Computed values

AlN, gallium substituting for aluminum complexed with yttrium substituting for aluminum, charge +1, spin 1/2, about C1 symmetry, nucleus: Al with 4 N at 1.85 to 1.90 Å, 5.23 Å from the atom with the most spin by PBEsol on HSE06 geometries => ²⁷Al C<sub>Q</sub> 2.39 MHz, ∫(ρ↑ − ρ↓) dV over the atom's Voronoi cell 0.000 electrons